chalcopyrite magnesium germanium arsenide, biaxial ε∥ = +2.4%, (100) plane | DFT (LDA) | me* 0.05 m_0
FePtPd3Ir3 (Pmm2, no. 25), 120° spiral magnetic order | DFT (LDA) | density of electronic states g(E) within roughly 0.4 eV on either side of the Fermi level 1.156 states/eV per atom | maximum site-projected spin moment 2.571 μ_B | total energy with respect to the ferromagnetically initialised state -33.58 meV per Fe atom
NbCr4Mo2 (R-3m, no. 166), constrained to the VCr4Mo2 lattice | DFT (PBEsol) | density of electronic states g(E) within roughly 0.2 eV on either side of the Fermi level 0.615 states/eV per atom
aluminum tantalate (AlTaO4) (Cmc21, no. 36) | DD-r²SCANH | calculated Eg (direct) 5.680 eV
Nb4TiC3 (P63/mmc, no. 194) | PBEsol+DMFT | largest persistent d-electron local moment in the paramagnet 0.362 μ_B | maximum instantaneous local moment of a d shell 1.695 μ_B | mass enhancement factor 1.180
UCo2Ni2Sn (Imm2, no. 44), biaxial ε∥ = +1.2%, (100) plane | DFT (PBEsol) (remark: doubtful: the average over energy may be far from the value at the Fermi level itself, and can even change the other way) | density of electronic states g(E) within roughly 0.2 eV on either side of the Fermi level 1.209 states/eV per atom
gamma titanium aluminide, ε_[110] = +1.5%, uniaxial | EAM (force field) | average volume per atom 17.4 Å³/atom
LaCoZn6 (P4/mmm, no. 123) | DFT (r2SCAN) (remark: not the ground state; doubtful) | net spin moment 0.22 μB per atom
TaW4Ru4 (I4/mmm) | DFT (LDA) | heat of formation 0.13 eV per atom
Au2Al (P63/mmc) | hybrid DFT (HSE06) (remark: doubtful: it includes the strain energy of another functional's geometry) | heat of formation -0.28 eV per atom [experimental value: Au2Al (γ): formation enthalpy = -104.7 kJ/mol, or -0.3617 eV/atom]
Cs2AlGaC4O12 (P-1, no. 2), ε_[100] = +2%, uniaxial | DFT (r2SCAN) | optical transition energy (median) 13.14 eV | E_strained − E_unstrained 1.948 meV atom⁻¹ | uniaxial stress σ (positive in tension) 2.513 GPa
ScOs2 (Fd-3m, no. 227) | DFT (PBEsol) | density of electronic states g(E) within roughly 0.2 eV on either side of the Fermi level 0.970 states/eV per atom | G_VRH 48.85 GPa | Young's modulus (Voigt–Reuss–Hill average) 137.6 GPa | elastic stiffness constant C11 275.7 GPa | elastic stiffness constant C12 238.8 GPa | elastic stiffness constant C44 91.57 GPa
Au2Sn3Pb (Pn-3m, no. 224) | SCAN+rVV10 (remark: doubtful) | density of electronic states g(E) within roughly 0.4 eV on either side of the Fermi level 0.541 states/eV per atom
CdHgZn2Te4 (Pm, no. 6), (001) in-plane biaxial strain of +2.4%, no out-of-plane cell relaxation | hybrid DFT (HSE06) | average nearest-neighbor distance 2.753 Å | d_min(Te–first shell) 2.714 Å | longest Te bond length in the first coordination shell 2.890 Å
ZrTeClI (R3m, no. 160) | rVV10 (remark: without LO-TO splitting) | highest optical phonon frequency at Γ 319 cm^-1
ZrTiV3Ni (R3m) | r²SCAN+rVV10 | average volume per atom 14.9 Å³/atom
Sc2TiGe (Cmcm, no. 63), constrained to the TiNb2Ge lattice | DFT (PBEsol) | density of electronic states g(E) within roughly 0.2 eV on either side of the Fermi level 1.210 states/eV per atom | spin polarization near the Fermi level -14.29 % | maximum site-projected spin moment 0.632 μ_B
WCo4Rh4 (Cm, no. 8) | SevenNet-0 (machine-learned potential) | average volume per atom 12.8 Å³/atom
C11b Cr2Al, uniaxial [001] strain of +1.5%, laterally clamped | DFT (r2SCAN) | calculated electronic band gap 0.00 eV
Sc2InGaO6 (R3), R3 order with 67% unlike pairs | TPSS (remark: doubtful: it includes the strain energy of another functional's geometry) | E_rel (reference: R-3 ordering, 67% unlike pairs) -5.146 meV atom⁻¹
ordered Sn0.5Ge0.5Se2 (P-42c, no. 112) | DFT (PBEsol) | cell parameter a 5.824 Å | c 9.947 Å | theoretical density 4.993 g/cm³ | average nearest-neighbor distance 2.407 Å
TiRe2S4Se2 (P3m1), at 4 GPa | r²SCAN+D3(BJ) | density of electronic states g(E) within roughly 0.2 eV on either side of the Fermi level 0.610 states/eV per atom
Ag5Pd3Al (Imm2), +1.2% biaxial strain in the (010) plane | CHGNet 0.3.0 (machine-learned potential) | average volume per atom 16.9 Å³/atom
K2HgSnSe4 (I-42m, no. 121) | HLE16 | calculated Eg (direct) 2.156 eV
In2AlAsN4 (Pm, no. 6) | PET-MAD-S 1.6 (machine-learned potential) | average volume per atom 14.0 Å³/atom
ε-dititanium nitride, ε_[001] = -1.5%, uniaxial | OFR2 | calculated electronic band gap 0.00 eV
Ta2Pd2GeSi (Pmc21, no. 26) | DFT (r2SCAN) | average volume per atom 15.3 Å³/atom
V6NiGa (Pm-3, no. 200), constrained to the Mo6NiGa lattice | PBEsol+DMFT | largest persistent d-electron local moment in the paramagnet 0.583 μ_B | maximum instantaneous local moment of a d shell 2.025 μ_B | mass enhancement factor 1.613
Ag2Al2S3Te (C2, no. 5) | hybrid DFT (HSE06) | cell parameter a 12.07 Å | unit-cell parameter b 5.819 Å | c 6.029 Å | theoretical density 4.363 g/cm³ | average nearest-neighbor distance 2.382 Å | conventional unit cell angle β 117.5 deg
C22H14N2O2S (C2/c, no. 15), biaxial ε∥ = +0.8%, (100) plane | rVV10 | calculated Eg (direct) 1.585 eV
cadmium cyanamide (CdCN2) (R-3m, no. 166), biaxial ε∥ = -1.6%, (0001) plane | DFT (r2SCAN) (remark: doubtful) | direction-averaged hole mass mh (harmonic mean) 0.844 m_0
SrZrSeO6 (P312), on the lattice of SrZrTeO6 | DFT (PBEsol) | calculated Eg (direct) 1.786 eV